Within r2SCAN, Ge2ScSbTe5 (Cm, No. 8) is found to have a mean atomic volume of 31 Å³ per atom. Within r2SCAN+rVV10, SnGeO2 (P4/nmm, No. 129) is found to have a computed band-gap energy of 0.5 eV. defect chalcopyrite CdAl2S4 (I-4) was studied in PBE, where its static dielectric constant ε_0 equals 8. MnFePtNi5 (Imma, No. 74) was studied in MACE-MPA-0 (machine-learned potential), where its bulk elastic modulus equals 205 GPa. Within PBE, CoNiGe2 (Pmc2_1, No. 26) (-0.75% biaxial strain in the (100) plane) is found to have a mean density of states in a window of roughly ±0.2 eV centred on E_F of 0.354 states/eV per atom, an E_strained − E_unstrained of 0.488 meV per atom and a ⟨σ_∥⟩ (tension positive) of -0.944 GPa. In2SbP (P-4m2, No. 115) was studied in PBE+D3(BJ), where its lowest zone-centre optic mode frequency (negative when imaginary) equals 44.49 cm-1. LiAgSe (F-43m) was studied in PBE+D3(BJ), where its mean atomic volume equals 19 Å³ per atom. Within PBE, LuTaO4 (R-3m) is found to have a lattice constant a of 3.664 Å, a lattice constant c of 17.44 Å, a mass density of 10.31 g/cm^3 and a mean NN distance of 2.112 Å. Experiment gives LuTaO4 (phase not stated) a density of 9.75 g/cm³.